Calculated properties

Q: What does GFN1-xTB (tight binding) give for Sn6SiC (space group P3m1) (-0.75% biaxial strain in the (0001) plane)?
A: The lowest zone-center optical phonon frequency (negative if imaginary) is -37.02 1/cm.